Computed values

1. CdSnSeTe (P6$_3$mc, hexagonal): AK13 harmonic mean of the directional hole effective masses 0.495 m_e
2. LiS (P6$_3$/mmc, hexagonal), +1.5% equibiaxial strain in (0001): MS-PBEl harmonic mean of the directional hole effective masses 1.011 m_e, E$_{strain}$ 1.986 meV/atom, average in-plane stress (tensile positive) 1.447 GPa
3. Ga$_3$AgAsPSe$_2$ (P1, triclinic): PBEsol (remark: doubtful: the gap is so narrow that the bands may be inverted) harmonic mean of the directional hole effective masses 0.087 m_e
4. TlNO$_2$ (P3$_1$21, trigonal), +1.2% equibiaxial strain in (0001): optB88-vdW (remark: doubtful) harmonic mean of the directional hole effective masses 4.870 m_e
5. TiMgO$_3$ (P4mm, tetragonal): WC (remark: doubtful) harmonic mean of the directional hole effective masses 1.395 m_e
6. CS$_{14}$ (R$\bar{3}$m, rhombohedral), -1.5% equibiaxial strain in (0001): LDA harmonic mean of the directional hole effective masses 3.281 m_e
7. C16H30Si2 (P-1), at 1.5 GPa: rVV10 (remark: doubtful: the cell isn't fully relaxed) harmonic mean of the directional hole effective masses 2.681 m_e
8. VNbO$_5$ (P4/nmm, tetragonal): r2SCAN (remark: doubtful) harmonic mean of the directional hole effective masses 2.027 m_e
9. Sn$_2$SeTe, 2D form, +1% in-plane biaxial strain: LAK (remark: doubtful: it relaxed to a cell whose proportions differ from the given one's by over 8%) harmonic mean of the directional hole effective masses 0.877 m_e, E$_{strain}$ 0.854 meV/atom, avg. in-plane σ$_{2D}$ (tension > 0) 0.304 N/m
10. RaCaScPO6 (F-43m): LAK (remark: doubtful) harmonic mean of the directional hole effective masses 1.615 m_e
11. CsCl-type SrTe (Pm$\bar{3}$m, cubic), at p = 2 GPa: r2SCAN harmonic mean of the directional hole effective masses 0.266 m_e, median energy of optical transitions 4.850 eV
12. RhZrLiSi (F$\bar{4}$3m, cubic): r2SCAN-L harmonic mean of the directional hole effective masses 0.982 m_e
13. C6H6N2O2Te (P-1), at 1.5 GPa: HSE06+D3(BJ) (remark: doubtful) harmonic mean of the directional hole effective masses 1.848 m_e
14. MnCd$_3$Te$_4$ (R3m, rhombohedral): PBEsol harmonic mean of the directional hole effective masses 0.163 m_e, maximum site-projected spin moment 4.255 μ_B
15. AlInHg$_2$Cl$_4$ (Cm, monoclinic): PBEsol harmonic mean of the directional hole effective masses 0.182 m_e, polycrystalline shear modulus in the Voigt-Reuss-Hill approximation 3.47 GPa, polycrystalline Young's modulus (Hill) 9.31 GPa, Poisson's ratio (Voigt–Reuss–Hill average) 0.342, longitudinal sound speed in the polycrystalline material 1.747 km s⁻¹, aggregate shear-wave velocity V$_S$ 0.857 km s⁻¹
16. moganite (SiO$_2$) (C2/c, monoclinic): PBEsol harmonic mean of the directional hole effective masses 2.920 m_e